Crystal & Symmetry & System & Method & Remark & Result & experimental value \\
\hline
Al5P2As2Sb & Imm2 & at 6 GPa & r2SCAN & - & longest P bond length in the first coordination shell 2.350 Å; volumetric strain -6.573 % & - \\
ScBi2SbS6 & No. 1 & uniaxially strained by +1.2% along [001] & r2SCAN & - & static dielectric constant ε0 30 & - \\
r-BN & R3m & +2% uniaxial strain along [11-20] & rev-vdW-DF2 & - & strain energy Es 8.849 meV per atom; stress along the uniaxial loading direction (positive for tension) 16.08 GPa & - \\
Mg4ZnS2TeSe2 & Cm & - & MACE-MPA-0 (machine-learned potential) & - & modulus of rigidity (Hill average) 17.91 GPa; modulus of elasticity (Hill average) 47.57 GPa; largest normal-mode wavenumber at the simulation cell's Brillouin-zone center 338.5 cm-1; mixing energy relative to Mg4ZnS2Se3 and Mg4ZnS2Te3 in the Imm2 structure 16.14 meV per atom; ν_VRH 0.328; speed of sound (longitudinal, polycrystalline) 4.640 km s⁻¹ & - \\
InGa4Sb5 & No. 119 & - & evGW@r2SCAN & - & calculated energy gap 0.8 eV & - \\
CsKLi2Te2 & No. 164 & - & vdW-DF & - & mean atomic volume 35 Å³ per atom & - \\
Ga2BP3 & No. 156 & uniaxially strained by +2.4% along [0001] & PBEsol & - & strain energy Es 6.397 meV per atom; stress along the uniaxial loading direction (positive for tension) 5.138 GPa & - \\
WNi3 & No. 139 & - & PBEsol & - & basal-plane ρλ 7.442 10⁻¹⁶ Ω m²; c-axis resistivity–mean free path product 23.36 10⁻¹⁶ Ω m²; ν_VRH 0.320; speed of sound (longitudinal, polycrystalline) 5.737 km s⁻¹; polycrystalline shear wave velocity 2.950 km s⁻¹; θD from elastic constants 435.7 K & - \\
Sc2MgSi2 & P4/mbm & on the lattice of Sc2AlSi2 & r2SCAN & - & electrical resistivity at 300 K 25 μΩ cm & - \\
NaSr2LaSe4 & No. 10 & (001) biaxial strain, ε = -0.5% & r2SCAN & without LO-TO splitting & highest Γ-point phonon frequency 181 cm-1 & - \\
orthorhombic perovskite yttrium indium oxide & - & - & MACE-MPA-0 (machine-learned potential) & - & lowest q = 0 optical phonon frequency ν_opt (minus sign if imaginary) 50.84 cm-1 & - \\
HgAg2SiTe4 & No. 121 & - & r2SCAN & - & mean atomic volume 32 Å³ per atom & - \\
MgNbZn2 & No. 225 & - & HSE06 & - & E_f 0.2 eV/atom & - \\
BaTiTa2O8 & No. 164 & lattice fixed to that of BaTiV2O8 & HSE06+BSE & - & lowest direct exciton binding energy 0.885 eV; n at 589 nm including e–h interaction 2.085 & - \\
K2Li2ThS4 & No. 12 & - & DD-r2SCANH & - & calculated direct gap Eg,dir 4.466 eV & - \\
PbSi3CGe3 & No. 25 & - & GFN1-xTB (tight binding) & - & bulk modulus B0 82 GPa & - \\
NaLiZnTe2 & No. 156 & - & PBEsol & - & lowest q = 0 optical phonon frequency ν_opt (minus sign if imaginary) 51.49 cm-1 & - \\
monoclinic NiTi & - & [100]–[010] shear strain: +2.4% & PET-OMat-S (machine-learned potential) & without LO-TO splitting & highest Γ-point phonon frequency 242 cm-1 & - \\
BaPtSO6 & No. 149 & - & AM05 & - & mean electronic dielectric constant ε∞ 4.652; zero-frequency electronic refractive index (directional average) 2.157; birefringence Δn (ne − no) -0.468 & - \\
HfZrV2Ge2 & No. 107 & - & MACE-MPA-0 (machine-learned potential) & - & E_f -0.6 eV/atom & - \\
Sc2TiInO & No. 123 & - & PBEsol & - & DOS near EF (about ±0.2 eV) 0.772 states/eV per atom; electron spin polarization in an energy window around EF -4.74 %; modulus of rigidity (Hill average) 65.50 GPa; modulus of elasticity (Hill average) 166.0 GPa; C11 198.3 GPa; C12 50.04 GPa & - \\
TaNiCo4 & F-43m & - & TM & - & mean atomic volume 12 Å³ per atom & - \\
Zn2Si & Fm-3m & - & MS-B86bl & - & DOS near EF (about ±0.2 eV) 0.213 states/eV per atom; average vF 10.24 10⁵ m/s & - \\
SrMgS2O8 & R-3 & +1.5% biaxial strain in the (0001) plane & r2SCAN & - & mean atomic volume 12 Å³ per atom & - \\
Ga2AlNSb2 & No. 44 & - & PET-OMat-S (machine-learned potential) & - & bulk modulus B0 67 GPa & - \\
HfSn2SiO8 & No. 119 & - & PBEsol & - & θD from elastic constants 439.0 K & - \\
YN & P63/mmc & - & SCAN & doubtful: it includes the strain energy of another functional's geometry & E_f -1.9 eV/atom & YN (fcc, Fm-3m): formation enthalpy -71.5 kcal/mol (298 K) \\
MgLaSn2 & No. 123 & - & PBEsol & - & E_f -0.6 eV/atom & - \\
MgLa2Y & No. 99 & - & r2SCAN & - & a-axis length 3.776 Å; unit-cell parameter c 9.213 Å; density 4.944 g/cm³; average nearest-neighbor distance 3.425 Å & - \\
Rb2PoBr6 & I4/m & - & SG4 & doubtful & directionally averaged hole effective mass (harmonic mean) 1.714 m_e & - \\
HfNb2Ru3N6 & P312 & - & r2SCAN-L & - & E_f -0.5 eV/atom & - \\
SnSi5 & I-4m2 & -1.5% uniaxial strain along [001] & r2SCAN & - & mean atomic volume 22 Å³ per atom & - \\